Computed values

With DFT (r2SCAN), we obtain for In2GeGa2Te5 [R3m] (remark: doubtful: it includes the strain energy of another functional's geometry) a formation energy from the elements of -0.2 eV per atom.